Simulation summary

Task: estimate the r2SCAN+rVV10 result for SnSi<sub>4</sub>C<sub>3</sub>Ge<sub>2</sub> [Imm2].
Answer: E<sub>f</sub> 0.2 eV/atom

Q: What does r2SCAN give for LaIrGe [P63/mmc]?
A: The E<sub>f</sub> is -0.9 eV/atom.

Q: What does r2SCAN give for NbPtCu<sub>4</sub> [F-43m]?
A: The E<sub>f</sub> is -0.2 eV/atom.

Task: estimate the BEEF-vdW result for PdAu3In2 [C2/m] (remark: doubtful: it includes the strain energy of another functional's geometry).
Answer: E<sub>f</sub> -0.1 eV/atom